When Ag1 Cu1 S3 Sc2 Te1 [Cm, #8] is calculated with HSE, the computed lowest direct bandgap is 2.027 eV and the hole effective mass (harmonic mean over directions) is 0.808 m₀.

When C28H10F8Te4 [P21/c, #14] is calculated with optB88-vdW (remark: doubtful), the hole effective mass (harmonic mean over directions) is 1.934 m₀.

We ran PET-OMat-S (machine-learned potential) on tetragonal perovskite SRO [I4/mcm, #140] (+2.4% (100) biaxial strain, out-of-plane dimension fixed) and found that its energy difference ΔE with respect to the unstrained lattice is 15.35 meV atom⁻¹ and its direction-averaged in-plane stress σip (positive for tension) is 7.850 GPa.

We ran rigid-ion Morse (force field) on TiSn2O6 [P312] (remark: doubtful: a label or description may not fit the structure that was computed) and found that its E − E(P-31m order, 67% unlike pairs) is -65.14 meV atom⁻¹.

When Hf5 Zn3 [P4/mmm, #123] (ε_biax = -3% in the (001) plane) is calculated with GGA-PBEsol (remark: doubtful: the k-mesh, or the interpolation on it, may be too coarse), the electronic DOS in a window of about ±0.2 eV centered on the Fermi energy is 0.677 states/eV per atom.

We ran GGA-PBEsol on Au8 Cu2 Mn1 [C2/m, #12] (ε_biax = -0.75% in the (100) plane) and found that its lattice parameter along the a axis is 14.28 angstrom, its lattice constant b is 4.007 angstrom, its unit cell dimension c is 6.334 angstrom, its density ρ is 16.84 g/cm^3, its mean NN distance is 2.723 angstrom and its minimum first-shell coordination distance d_min of Au is 2.676 angstrom.

When α-manganese sulfate (-3.6% (001) biaxial strain, out-of-plane dimension fixed) is calculated with PET-OMat-S (machine-learned potential) (remark: without LO-TO splitting), the highest Γ-point phonon frequency is 1195 cm⁻¹.

When Ge1 Rh8 [I4/mmm, #139] (ε_biax = +1.5% in the (110) plane) is calculated with r2SCAN+rVV10, the electronic DOS in a window of about ±0.2 eV centered on the Fermi energy is 1.402 states/eV per atom.

We ran r²SCAN on Zr2WAl [P4/mmm] and found that its volume is 19.2 Å³/atom.

When Ag1 O6 Sr2 W1 [C2/m, #12] (uniaxial strain ∥ [001]: +3.6%) is calculated with r²SCAN, the electronic DOS in a window of about ±0.2 eV centered on the Fermi energy is 0.308 states/eV per atom, the energy difference ΔE with respect to the unstrained lattice is 6.776 meV atom⁻¹ and the uniaxial stress (tension positive) is 4.578 GPa.

Experimentally, unstrained WO3 (P21/c) has a smallest direct gap of 3.5 eV (direct optical gap, photoelectrochemical). We ran DD-PBE0 on h-tungsten trioxide [P6/mmm, #191] (shear strain of +1.12% between the [1-100] and [0001] directions) and found that its computed lowest direct bandgap is 2.285 eV.

When CrPd2Rh [P4/mmm] (on the lattice of CrNi2Rh) is calculated with PBEsol+DMFT, the highest long-lived on-site d-electron moment in the paramagnetic (PM) phase is 2.291 μB and the maximum equal-time d-shell moment is 2.943 μB.

We ran GGA-PBEsol on lithium orthotantalate [Pmn21, #31] (under 2.5 GPa pressure) and found that its hole effective mass (harmonic mean over directions) is 2.085 m₀.

We ran MACE-MPA-0 (machine-learned potential) on Ga1 Hf2 N1 [R3m, #160] and found that its enthalpy of formation is -1.13 eV atom⁻¹.

We ran MGGAC on C2 Cu1 K1 [P4/mmm, #123] (remark: doubtful) and found that its hole effective mass (harmonic mean over directions) is 1.126 m₀.

When Al10 Cu2 Mo1 W3 [P4/mmm, #123] is calculated with PBEsol+DMFT, the highest long-lived on-site d-electron moment in the paramagnetic (PM) phase is 0.105 μB, the maximum equal-time d-shell moment is 1.682 μB and the quasiparticle mass enhancement 1/Z is 1.026.

In experiments on NaNbO3 (Pm-3m), the optical gap is 3.29 eV (cubic, powder, polymerised gel synthesis, UV-visible absorption). When cubic sodium niobate is calculated with GGA-PBEsol, the computed energy band gap is 1.62 eV.

We ran r²SCAN on Au1 Ga1 Se4 Zn2 [Amm2, #38] and found that its enthalpy of formation is -0.54 eV atom⁻¹.

When Mo2WRu4Co [C2/m] is calculated with GGA-PBEsol, the electronic DOS in a window of about ±0.2 eV centered on the Fermi energy is 0.870 states/eV per atom.

When Cd6 Hg1 S7 [R3m, #160] is calculated with Stillinger-Weber (force field), the single-crystal elastic constant C44 is 35.68 GPa, the ν (Hill average) is 0.242, the polycrystalline P-wave velocity is 4.657 km s⁻¹, the speed of sound (shear waves, polycrystal) is 2.717 km s⁻¹ and the ΘD (elastic) is 307.4 K.

When B4 Cr1 Lu1 [Cmmm, #65] is calculated with GGA-PBEsol, the electronic DOS in a window of about ±0.4 eV centered on the Fermi energy is 0.233 states/eV per atom.

We ran r2SCAN+D3(BJ) on gray arsenic [R-3m, #166] (uniaxial strain ∥ [1-100]: -2%) and found that its mean ε_trans is 1.074 %.

We ran r²SCAN on K1 Pb2 Rb3 Zn2 [Pm, #6] and found that its average electron effective mass is 0.31 m₀.

We ran GGA-PBEsol on Mn4 Nb1 Zr3 [Pmmm, #47] and found that its density ρ is 8.051 g/cm^3, its mean NN distance is 2.653 angstrom, its lattice parameter along the a axis is 3.111 angstrom, its lattice constant b is 4.414 angstrom, its unit cell dimension c is 8.808 angstrom and its mean distance between the Zr site and its first-shell neighbors is 2.848 angstrom.